Computed values

Within HSE06, calcium incorporated on the aluminum sublattice next to zirconium incorporated on the aluminum sublattice in w-AlN (in its lowest form at each charge) (remark: not checked against measurements) is found to have a min eig(Pij), elastic dipole tensor, q = +1, EF − E_VBM = 0 (positive for expansion) of 24.4 eV, an intermediate principal double-force moment of the defect (elastic dipole, positive = expansive), charge +1, Fermi level at the top of the valence band of 26.1 eV and a largest eigenvalue of the defect force-dipole tensor at charge +1, with the Fermi level at the valence band edge (positive when the defect expands the lattice) of 29.1 eV.